We ran CCSD(T)//PBE0-D3(BJ) on the gas-phase reaction GaMe2(OEt) → GaHMe2 + MeCHO (remark: not checked against measurements) and found that its reaction enthalpy change, ΔH_rxn (298 K) is 136.4 kJ mol⁻¹. We ran HSE06 (relaxed in HSE06) on substitutional N at the O site in a-InGaZnO with In:Ga:Zn = 3:1:1 (mean over sites, Fermi level at the conduction band minimum, against ½N2 and ½O2) (remark: a learned potential made the glass; not checked against measurements, and a related check on crystals missed) and found that its formation energy in charge state +1 is 5.19 eV, its formation energy in charge state 0 is 4.64 eV and its formation energy in charge state -1 is 4.11 eV.